DFT results

formula	symmetry	functional	mean electron effective mass [electron masses]
CaInCl4	C2/m	r2SCAN+rVV10	0.68